Computed values

Crystal, Symmetry, Theory, Remark, ΔHf [eV atom⁻¹]
SrAg2Zn, R-3m, MACE-MPA-0 (machine-learned potential), -, -0.23
trigonal Ba3PbZr2O9, "P-3m1, no. 164", PBEsol, -, -2.85
tetragonal VZn2Ga, "P4/mmm, no. 123", RPA@r²SCAN, -, -0.18
cubic MgHfRuAu, "F-43m, no. 216", LDA, -, -0.43
Li3GaP2O8, C2/m, r2SCAN, -, -2.45
tetragonal SrMg2InSn, "I4mm, no. 107", HSE06, doubtful: it includes the strain energy of another functional's geometry, -0.43
tetragonal BaMgTiSe4, "P4/nbm, no. 125", SevenNet-0 (machine-learned potential), -, -1.45
tetragonal Ta4Nb2MoW5, "I4mm, no. 107", r²SCAN+SOC, doubtful: it includes the strain energy of another functional's geometry, -0.09
tetragonal Ag4SnBi, "P4/mmm, no. 123", HSE06, -, 0.06
orthorhombic La2Al3Ge, "Pmm2, no. 25", HSE06, -, -0.72
trigonal InB2P2Sb, "P3m1, no. 156", LDA, -, 0.22
Y2TiNbSi2, P-4m2, optB88-vdW, -, -0.66